Computed values

* single In adatom on Ru(0001), with a quarter layer of O in hcp hollows (2×2), before reaction with the surface: PBEsol (remark: the same calculation in r2SCAN+rVV10 missed its lab check) single-atom adsorption strength relative to the gas-phase atom (higher = more strongly bound) 3.10 eV
* pristine Cu(111), ordered monolayer of the amine C4H11N (R-NH2 → RNH2*, R = butyl), 5.21 molecules/nm², 2 per cell: rev-vdW-DF2 (remark: this kind of calculation missed its lab check; not every molecule is bonded to the surface) monolayer height, measured from the uncoated surface's highest atom to the molecules' highest atom with H omitted 7.2 Å
* amorphous InGaZnO4 with a low mass density of 5.53 g cm⁻³, Zn atom (bonded to 3 O; to 4 O without the defect; 3.23 Å from the defect) at an O vacancy holding one H (charge -1; as H on metal; the missing O was bonded to 2 In and 1 Ga; nearest metals In at 1.4 Å, In at 2.1 Å, Ga at 2.7 Å, Ga at 3.2 Å and Zn at 3.2 Å): r²SCAN (remark: not checked against measurements; a learned potential made the glass; it may ionize in a larger cell; metals trap two of the electrons, and in HSE06 such forms are almost never as stable as charge +1; without the cell's charged background, about 0.2 eV higher per unit of positive charge; with the core hole its sign may differ) initial-state Zn 1s core-level binding energy shift relative to the Zn average in the defect-free film 0.55 eV, Zn 1s BE shift (initial state only, same atom, defective minus pristine) 0.00 eV
* (010)-oriented 180° domain boundary in polar orthorhombic HfO2, space group Pca2_1, no reversal of the tetragonal pattern, no shift of the polar layers, a strained 0% and b strained +3% in the plane normal to the polar axis: HSE06 on r2SCAN+rVV10 geometries (remark: not checked against measurements) calculated bandgap energy (of a single domain, on the supercell's k-mesh) 6.04 eV, calculated bandgap energy (with the walls, on the supercell's k-mesh) 5.87 eV, ΔE_v (relative to single domain) 0.18 eV, ΔE_CBM (vs. single domain) 0.00 eV
* clean α-Al2O3(0001), Si atom (bonded to 4 O) of intact adsorbed Si(OEt)4, at a coverage of 0.73/nm²: PBEsol ΔSCF on r2SCAN+rVV10 geometries (remark: not checked against measurements) core-level Si 2p3/2 binding-energy shift (relative to Si bonded to 4 O in gaseous Si(OEt)4) 0.80 eV
* Br replacing one Si atom at a depth of 0.6 Å in Ni-terminated δ-Ni2Si(100), axis convention b < a < c, Br relaxes away from the substitutional site: BEEF-vdW on rescaled rev-vdW-DF2 geometries (remark: the same calculation in rev-vdW-DF2 missed its lab check on pure metals; the clean slab may be magnetic) Br_Si defect formation energy with chemical potentials fixed by gas-phase HBr minus ½ H2 for Br and the elemental solid for Si 0.29 eV
* low-cristobalite SiO2(101) (single-silanol coverage: 4.9 nm⁻²), band of the umbrella of CH3 bonded to O (3 modes per cell) at the reacting site after the step O-H* + Hf(OMe)4 → O-Hf(OMe)3* + MeOH, cell area 1.6 nm²: rev-vdW-DF2 (remark: such values missed their lab check in r2SCAN+rVV10; the product may have lower forms) mean harmonic wavenumber weighted by IR intensity 1428 cm^-1
* SiH3CH3 adsorbed on Ni/Si-terminated NiSi(010) (axes b < a < c): rev-vdW-DF2 (remark: this method missed its lab check on binding energies) G_ads (harmonic), 10 Pa, 200 °C 0.32 eV, G_ads (harmonic), 10 Pa, 300 °C 0.57 eV, G_ads (harmonic), 10 Pa, 400 °C 0.81 eV
* the fifth transition state in the aqueous cleavage of the Si-N bond of Si(NH2)3-NHSiF3 (a cluster model of silicon nitride) by water (helped by H3PO4), 3 further explicit waters, etchant at 1 mol/L, associative path; at this point: H transfer: ωB97M-V/SMD//B3LYP-D4 Si-N Wiberg bond order (bond to the leaving group) 0.40, IAO charge on the central Si atom 1.75 e, IAO charge on the leaving N -1.00 e
* Re in P6_3/mmc, substitutional Cu (CuRe): r²SCAN Bader charge on Cu -0.12 e, Cu magnetic moment 0.0 μB, V_rel -2.7 Å^3, nearest Cu–Re separation 2.72 Å
* clean Cu(111) surface versus an a-HfO2 surface with 6.7 OH groups per nm², initial uptake of trichloro(cyclopentadienyl)hafnium after the inhibitor bis(dimethylamino)dimethylsilane (100 Pa; a layer with a one-molecule gap in each cell wherever it stays), under 10 Pa of precursor: transition-state theory on r2SCAN+rVV10 (no better than guessing on published processes) (remark: this method missed its lab check on sticking probabilities; first steps on ideal surfaces, not a film's selectivity; one patch of a glass that a learned potential made; the limits are for a further step that takes 1 s or no time; this approach missed its lab check on selectivity; uptake on HfO2 may be too high) log10 uptake-rate ratio, Cu(111) over HfO2, at 150 °C (lower bound) -2.9, log10 uptake-rate ratio, Cu(111) over HfO2, at 250 °C (lower bound) -5.7, log10 uptake-rate ratio, Cu(111) over HfO2, at 350 °C (lower bound) -7.1, upper bound for the uptake rate on Cu(111) relative to that on HfO2, as log10, at 150 °C 0.0, upper bound for the uptake rate on Cu(111) relative to that on HfO2, as log10, at 250 °C 0.1, upper bound for the uptake rate on Cu(111) relative to that on HfO2, as log10, at 350 °C 0.5
* a free-standing (110) film of 4 cation layers cut from rutile (P42/mnm) SnO2, 2×1 cell, with 2 HCl taken up on each face per 43 Å² cell: one-shot HSE06 on r2SCAN+rVV10 orbitals and geometries (remark: not checked against measurements; sensitive to the arrangement of H; a one-shot gap may be too wide; the k-mesh can miss a band edge) mean electron affinity of the two faces 5.81 eV, calculated bandgap energy (counting any surface states) 2.04 eV
* 2H-WSe2, complex formed by a Cl-on-Se substitution and the Se vacancy (ClSe–VSe), 2H polytype, experimental lattice constants, charge state +1: r²SCAN 3-atom average of the W net atomic charge (Bader) at 1.8 Å from the defect center 0.95 e, 12-atom average of the Se net atomic charge (Bader) at 3.6 Å from the defect center -0.52 e
* AlMe2Cl adsorbed on amorphous Si3N4 with 4.3 NH2 and 4.3 NH per nm², coverage 0.86 per nm², intact: HSE06-D3//r2SCAN+rVV10 (remark: not checked against measurements; one small patch, and a learned potential made the glass; counts from the monomer, though the vapour can be largely dimers; the surface is metastable, as it has a lower form) electronic adsorption energy ΔE_ads, exothermic negative -2.14 eV
* polar orthorhombic (Pca21) HfO2 with Sc on 12.5% of the cation sites and Ta on 12.5% of the cation sites, no applied stress, random alloy modelled by one Hf24Sc4Ta4O64 SQS, single-domain, axis convention: 1 the longest axis, 3 parallel to P on the fluorite-referenced branch: r²SCAN (remark: not checked against measurements) e33 piezoelectric coefficient -1.31 C m⁻², e31 piezoelectric coefficient -2.23 C m⁻², e32 piezoelectric coefficient -1.59 C m⁻², e15 piezoelectric coefficient -0.39 C m⁻², e24 piezoelectric coefficient 0.62 C m⁻²
* gas-phase ion-pair formation e⁻ + TeHPh → TePh⁺ + H⁻ + e⁻: CCSD(T)//ωB97X-D3(BJ) (remark: not checked against measurements) thermodynamic threshold energy at 0 K 9.90 eV
* Si(001)-2×1 with adsorbed H on all spectator sites, band of the bend of SiH bonded to Ge and two Si (2 modes per cell) at the reacting site after the step GeH4(g) → GeH3* + H* (at the two atoms of one dimer (bare Si and bare Ge)), cell area 2.4 nm²: r2SCAN+rVV10 (remark: the product may have lower forms) harmonic wave number of the lowest-energy mode in the band 611 cm^-1, highest harmonic frequency in the band 629 cm^-1
* W/W(110), single adatom, before reaction with the surface: r2SCAN+rVV10 (remark: this method missed its lab check) single-atom adsorption strength relative to the gas-phase atom (higher = more strongly bound) 6.90 eV
* wurtzite Al0.75Sc0.25N with Hf on 6.25% of the cation sites and compensating vacancies on 2.08% of the cation sites, stress-free, one quasi-random Al32Sc12Hf3N48 cell, single domain: LDA (remark: not checked against measurements) elastic stiffness constant C11 302 GPa, elastic stiffness constant C12 161 GPa, elastic stiffness constant C13 135 GPa, elastic stiffness constant C33 200 GPa, elastic stiffness constant C44 106 GPa
* a-In-Ga-O (cation ratio In:Ga = 1:5), O atom (bonded to 1 In and 2 Ga; 2.89 Å from the defect) at an O vacancy (charge +2; the missing O was bonded to 4 Ga; nearest metals Ga at 2.2 Å, Ga at 2.2 Å, Ga at 2.5 Å, Ga at 2.7 Å and Ga at 3.5 Å): r²SCAN (remark: such values missed their lab check; a learned potential made the glass) ¹⁷O quadrupolar coupling constant C_Q 5.79 MHz, quadrupolar asymmetry parameter η_Q 0.44
* β-Ga2O3 in C2/m, Fe on Ga's site, in its lowest form at each charge: r²SCAN (remark: the supercell may bias an open shell's anisotropy; not checked against measurements) change in formation energy per unit tensile biaxial strain in the (001) plane for charge state -1 with the Fermi level at the valence band maximum -100 meV/%, rate of change of formation energy with axial tensile strain, stress applied along [100] only, charge -1, electron chemical potential at the valence band maximum -16 meV/%
* dissociation of GeCl(NH2)⁺ into GeCl⁺ and NH2 in the gas phase: ωB97M-V//ωB97X-D3(BJ) (remark: not checked against measurements) dissociation energy at 0 K 1.55 eV
* hydrogen interstitial (H_i) in a-In-Ga-Zn-O with In:Ga:Zn = 4:1:1, sample #4 (174 atoms), Fermi level at the CBM, relative to ½H2: DD-PBE0 (remark: a learned potential made the glass; the activation energy is too high, to judge by measurements) E_form,min + E_mig (long-range), charge +1 0.23 eV
* orthorhombic HfO2(100) on amorphous SiO2, O atom (bonded to 2 Si at 1.61 to 1.62 Å with an angle of 117°; 2.5 Å into the amorphous SiO2 from the interface) in a stack: HSE06 (remark: one small model of the interface) O IAO charge (ground state) -0.92 e
* Ga1 Hf2 Sb3 in P-4m2, crystal structure from r2SCAN: LAK + Boltzmann transport with a constant relaxation time (remark: the same calculation in r2SCAN missed its lab check on Hall coefficients for a constant mean free path; the mean Hall coefficient's sign depends on the scattering that is assumed; so anisotropic that a polycrystal's value can lie far from the mean) ordinary R_H (B ∥ a, B → 0, 295 K) -4.57 ×10⁻¹⁰ m³/C, low-field ordinary Hall coefficient R_H at 295 K for B ∥ c -0.635 ×10⁻¹⁰ m³/C, ordinary ⟨R_H⟩ (295 K, B → 0, orientation average) -3.26 ×10⁻¹⁰ m³/C
* a-Ga-Zn-O (cation ratio Ga:Zn = 1:1), Zn atom (bonded to 5 O; 3.44 Å from the defect) at interstitial H (charge -1; as H on metal; nearest metals Zn at 1.6 Å, Ga at 2.6 Å, Zn at 2.6 Å, Zn at 3.0 Å and Ga at 3.1 Å): r²SCAN (remark: such values missed their lab check; a learned potential made the glass; usually not the lowest form at this charge) zinc-67 quadrupolar coupling C_Q 16.6 MHz, quadrupolar asymmetry parameter η_Q 0.79
* N1 Ti2 in P4_2/mnm, Ge in solid solution, rich limits from the elemental reference phases or the onset of spontaneous vacancy formation, neglecting secondary compound phases: RPBE on r2SCAN geometries (remark: the same calculation in r2SCAN missed its lab check; this route is in doubt) Ti-rich equilibrium activation enthalpy of diffusion via V_Ti, with its most stable site as the zero of energy 6.54 eV, N-rich equilibrium activation enthalpy of diffusion via V_Ti, with its most stable site as the zero of energy 3.06 eV
* Ag adatom on freestanding monolayer 1T-SnS2: HSE06 (remark: depends on the cell's size; not checked against measurements) binding energy of the free neutral atom to the sheet (positive if bound) 1.19 eV
* amorphous oxide with a metal composition of In:Ga:Zn = 2:3:1, Ga atom (with a share of the trapped electrons; neighbours O at 1.88, 1.89, 1.96 and 2.02 Å; nearest metal In at 2.63 Å; 1.99 Å from the defect) at an O vacancy (charge 0; the missing O was bonded to 1 In and 2 Ga; nearest metals In at 1.4 Å, Ga at 2.0 Å, Ga at 2.5 Å, Zn at 3.5 Å and Ga at 3.5 Å): HSE06 ΔSCF on r2SCAN geometries (remark: not checked against measurements; a learned potential made the glass) Ga 2p core-level shift (CLS) from the mean Ga binding energy in the pristine film -0.78 eV
* gaseous SiF4, name: silicon tetrafluoride: PBE0-D3(BJ)//ωB97X-D3(BJ) (remark: this method's mean absolute error is over its lab check's limit; the ion is at best metastable) adiabatic electron affinity -0.23 eV
* single molybdenum adatom on molybdenum (110) with lead on a quarter of the top-layer lattice sites: PBEsol (remark: the same calculation in r2SCAN+rVV10 missed its lab check on metal adatoms; the adatom is metastable, as it's lower once it enters or rearranges the surface; the added element's arrangement is assumed) adatom binding energy relative to the free atom (negative = bound) -5.158 eV
* H interstitial in amorphous In-Zn-O (In:Zn = 2:1), structure 8, 168 atoms per cell: HSE06 + transition-state theory with r2SCAN prefactors (remark: a learned potential made the glass; the activation energy is too high, to judge by measurements; corrected for the glass's own relaxation) activation energy E_a for diffusion of the defect with charge +1 between 100 and 400 °C 1.26 eV, log10 of the Arrhenius prefactor of the diffusivity in cm²/s for charge +1 between 100 and 400 °C -0.8